| crystal | space group | system | functional | remark | result |
|---|---|---|---|---|---|
| HfTaNb | Cm | - | OFR2 | - | N(E) within ~0.4 eV of EF 1.269 states/eV per atom |
| Ni2InBi | P-6m2 | - | SCAN+rVV10 | - | N(E) within ~0.4 eV of EF 0.613 states/eV per atom |
| AlCu5Ti6 | P4mm, no. 99 | - | r2SCAN meta-GGA | - | N(E) within ~0.4 eV of EF 0.525 states/eV per atom |
| Ni5Pd2Fe | Pbam, no. 55 | neutral Fe vacancy (VFe), 32-atom supercell | HISS | doubtful: the cells may be in different spin or electronic states, so their differences needn't come from the stated change | N(E) within ~0.4 eV of EF 0.224 states/eV per atom; degree of spin polarisation around EF -20.34 %; net magnetic moment of the simulation cell (spin only) 31.16 μ_B |
| Cu2Ni3Co2 | I4mm, no. 107 | neutral Co vacancy (VCo) (next to 4 Co and 8 Ni), 35-atom supercell | BEEF-vdW | - | N(E) within ~0.4 eV of EF 1.012 states/eV per atom; degree of spin polarisation around EF -62.99 %; net magnetic moment of the simulation cell (spin only) 23.59 μ_B; largest local spin magnetic moment μ_spin 1.743 μ_B |
| AlNiRuTi | Pmmm, no. 47 | - | r2SCAN meta-GGA | - | N(E) within ~0.4 eV of EF 0.645 states/eV per atom |
| Ir3MoZr4 | I4/mmm, no. 139 | Fe-on-Ir substitution (FeIr) (site 2 of 2), 1 in every 12 substituted | DFT (PBEsol) | - | N(E) within ~0.4 eV of EF 0.480 states/eV per atom; degree of spin polarisation around EF 4.70 %; net magnetic moment of the simulation cell (spin only) 0.572 μ_B; largest local spin magnetic moment μ_spin 1.044 μ_B |
| CoRu5Sc6 | Immm, no. 71 | - | HSE06 hybrid DFT | - | N(E) within ~0.4 eV of EF 0.491 states/eV per atom |